Compound  Space group  System  Method  Remark  Result
4H-SiC  -  Cd atom occupying a C lattice site, at the 2b Wyckoff position with 4 Si nearest neighbours, average distance 1.88 Å  DFT-r2SCAN  this charge state isn't settled  closest cadmium–silicon distance, charge state +2 2.31 Å; displacement of Cd from the lattice site in charge state +2 0.10 Å; closest cadmium–silicon distance, charge state +1 2.25 Å; displacement of Cd from the lattice site in charge state +1 0.09 Å; closest cadmium–silicon distance, charge state 0 2.24 Å; displacement of Cd from the lattice site in charge state 0 0.07 Å
GeSi3  P-4m2  Cd on Ge's site, an ordered alloy  DD-RSH-CAM  this charge state isn't settled  closest cadmium–silicon distance, charge state +1 2.54 Å; displacement of Cd from the lattice site in charge state +1 0.02 Å